DFT results

At the rev-vdW-DF2 level, OCHCH2CO(a) → CHCH2CO(a) + O(a) on the Ir(100) facet (remark: not checked against measurements) shows a reaction energy (each species adsorbed separately) of -0.18 eV.
According to r²SCAN, a Ga atom (bonded to 5 O; to 4 O without the defect; 2.97 Å from the defect) at an O vacancy with one H 3.6 Å away (charge -1; as H on metal; the missing O was bonded to 1 In and 2 Ga; the metals nearest to the vacant site are In at 1.5 Å, Ga at 1.7 Å, In at 2.5 Å, Ga at 3.0 Å and Ga at 3.3 Å) in amorphous In-Ga oxide (In:Ga = 1:2) (remark: such values missed their lab check; a learned potential made the glass; metals trap two of the electrons, and in HSE06 such forms are almost never as stable as charge +1) has a quadrupole coupling C_Q of ⁷¹Ga of -20.6 MHz and a field-gradient asymmetry η of 0.66.
According to r²SCAN, a Zn atom (neighbours O at 1.93, 1.95 and 1.96 Å; H at 1.68 Å; nearest metal Ga at 3.05 Å; 1.68 Å from the defect) at an O vacancy holding one H (charge -1; as H on metal; the missing O was bonded to 2 In, 1 Ga and 1 Zn; nearest metals Zn at 1.9 Å, In at 2.3 Å, In at 2.3 Å, Ga at 2.5 Å and In at 3.4 Å) in amorphous multicomponent oxide with In, Ga and Zn cations in a mole ratio of 1:2:1 (remark: not checked against measurements; a learned potential made the glass; it may ionize in a larger cell; metals trap two of the electrons, and in HSE06 such forms are almost never as stable as charge +1; without the cell's charged background, about 0.2 eV higher per unit of positive charge; with the core hole its sign may differ) has an initial-state Zn 1s binding-energy shift (relative to its element's mean in the defect-free film) of 0.40 eV and an initial-state Zn 1s binding-energy shift (relative to the same atom without the defect) of 0.55 eV.
According to r²SCAN+rVV10//rev-vdW-DF2, SiH3SiHSiH3 on Si-terminated Mo3Si(110) with 3.7 preadsorbed PF3 per nm² (1.35 nm² cell) (remark: the same calculation in rev-vdW-DF2 missed its lab check on clean surfaces; the layer rearranges into a higher form than its reference, and a lower one may exist; an adsorbate has partly split) has a change in adsorption energy from the clean surface (positive if weaker) of 0.98 eV.
At the HSE06 level, C on N's site next to Si on N's site in β-Si3N4 [P63/m] (charge +1, spin 1/2, on the N site with 3 Si at a mean 1.73 Å and the N site with 3 Si at a mean 1.73 Å, about C1 symmetry, nucleus: Si with 3 N at 1.69 to 1.70 Å and 1 Si at 2.32 Å, 2.32 Å from the atom with the most spin) (remark: this charge is never the stable one) shows a net spin on the atom (in its Voronoi cell) of 0.181 electrons, a net s spin on the atom (in its PAW sphere) of 0.012 electrons, a net p spin on the atom (in its PAW sphere) of 0.057 electrons and a net d spin on the atom (in its PAW sphere) of 0.030 electrons.
According to r²SCAN+rVV10, a C atom (bonded to 3 H and O) of intact adsorbed MeOH on (1-102) face of alpha-phase Al2O3, hydroxylated to 4.1 terminally bound and 4.1 bridge-bonded OH per nm² (coverage 0.82 per nm²) has a bond length C-H of 1.09 Å, a bond length C-O of 1.44 Å and a height above the adsorbate-free surface's top heavy atom of 1.2 Å.
At the r²SCAN level, W replacing Si at the Σ11 (113)[1-10] STGB in fluorite-structure NiSi2 (most stable site, one solute atom per 0.72 nm²) shows a shortest W-Si distance from the solute of 2.43 Å, a shortest W-Ni distance from the solute of 2.53 Å, a Bader charge of the W solute of 0.63 e, a Hirshfeld magnetic moment of the W solute of 0.00 μB and a Voronoi volume of the W solute of 14.8 Å³.
At the r²SCAN level, a N–Ga defect pair (N_i–Ga_Al) in Al1 N1 (charge +3, C1 symmetry, local vibrational mode: the only one, mainly a stretch of N-N) (remark: the structure may be metastable in r2SCAN) shows a share of the mode's kinetic energy (on an N 1.13 Å from the defect's N) of 0.52, a share of the mode's kinetic energy (on the defect's N) of 0.48 and an angle of the motion from the c axis (for the defect's N) of 60 degrees.